Formula, Space group, System, Functional, Calculated band-gap energy [eV]
LaPtSn, "P-6m2, #187", "ε_biax = -3.6% in the (11-20) plane, all other strains zero", WC, 0.00
TiSnPtS6, R3, at 6 GPa, LDA, 0.00
Cu2ZnSiS2Te2, "C2, #5", -, HSE06, 1.80
MoCoSi, P-62m, on the lattice of TiCoSi, HSE06, 0.00